Simulation summary

| crystal | case | method | remark | result |
|---|---|---|---|---|
| F on O's site in a stack of amorphous SiO2 between Pt(111) electrodes | 2.2 Å from the electrode's outer plane at interface 1, at a site bonded to 2 Pt + 1 Si, 9.9×10¹³ per cm² | LAK | one site in one model; includes a wider rearrangement of the stack; run without spin; not checked against measurements | formation energy at the electrode's Fermi level (against F2 molecules and O2 molecules) -1.44 eV |
| amorphous ternary oxide containing indium and zinc in a mole ratio of 1 to 1 | Zn atom (bonded to 4 O; 3.53 Å from the defect) at interstitial H (charge -1; as H on metal; nearest metals Zn at 1.7 Å, In at 1.9 Å, Zn at 2.5 Å, Zn at 3.2 Å and In at 3.3 Å) | LAK on r2SCAN geometries | such values missed their lab check; a learned potential made the glass; usually not the lowest form at this charge | quadrupole coupling C_Q of ⁶⁷Zn -22.7 MHz |
| stepped 4H-SiC(000-1) surface with bilayer steps, H-terminated except at the reaction site | reaction SiHCl3(g) → SiHCl2* + Cl* (dissociative adsorption; SiHCl2 goes to the C atom and Cl to the Si atom) at an atom of a step's edge and a top atom bonded to it (bare Si and bare C), 2.62 nm² supercell | transition-state theory on HSE06-D3(BJ)//r2SCAN+rVV10 | r2SCAN+rVV10 missed its lab check on barriers | log10 of the rate of crossing the barrier in s⁻¹ (from the gas at 1 Torr, per free site, 1100 °C) 3.4; log10 of the rate of crossing the barrier in s⁻¹ (from the gas at 1 Torr, per free site, 1350 °C) 3.2; log10 of the rate of crossing the barrier in s⁻¹ (from the gas at 1 Torr, per free site, 1600 °C) 3.0 |
| *CH3CH2O → *CH3CHO + *H over Rh(111) | - | harmonic transition-state theory on RPBE//rev-vdW-DF2 | - | log10 of the forward rate constant in s⁻¹ (200 °C) 6.7; log10 of the forward rate constant in s⁻¹ (300 °C) 7.8; log10 of the forward rate constant in s⁻¹ (400 °C) 8.5; log10 of the backward rate constant in s⁻¹ (300 °C, per site at unit coverages) 7.2 |
| P substituting for Sc at the Σ3 (112)[1-10] symmetric tilt grain boundary in L12 Al3Sc | one solute atom per 1.64 nm² | DFT (PBEsol) | not checked against measurements; the solute relaxes over 1 Å off that site | segregation energy from a substitutional site in bulk Al3Sc (negative if bound) (most stable site) -1.98 eV |
| the reaction cyclo[C(C)CCCCHCH]* → CC(C)CHCHCC* on Ru(10-15) | - | harmonic transition-state theory on r2SCAN+rVV10//rev-vdW-DF2 | the same calculation in rev-vdW-DF2 missed its lab check on barriers | log10 of the forward rate constant in s⁻¹ (200 °C) 4.3; log10 of the forward rate constant in s⁻¹ (300 °C) 5.9; log10 of the forward rate constant in s⁻¹ (400 °C) 7.0; log10 of the backward rate constant in s⁻¹ (300 °C) -3.3 |
| ligand dissociation AlH2(acac)* → acac* + AlH2* on the (111) facet of Ir | acac: acetylacetonate | harmonic transition-state theory on RPBE//rev-vdW-DF2 | the path may rise further; the barrier may be far too high, as the path may not begin at the reactant's lowest pose; only an estimate, as no saddle converged | log10 of the reaction probability per collision from the gas (300 °C) -20.0 |
| gas-phase reaction TiF4(py) → TiF4 + pyridine | py: pyridine | r2SCAN-D4//PBE0-D3(BJ) | not checked against measurements | bond dissociation enthalpy at 298 K 82.3 kJ/mol |